We ran r2SCAN+rVV10//rev-vdW-DF2 on N₅Nb₄ (I4/m) (remark: not checked against measurements) and found that its harmonic free energy of formation at 200 °C (from solid Nb and N2 gas at 1 bar) is -1.047 eV/atom, its harmonic free energy of formation at 300 °C (from solid Nb and N2 gas at 1 bar) is -0.995 eV/atom and its harmonic free energy of formation at 400 °C (from solid Nb and N2 gas at 1 bar) is -0.943 eV/atom.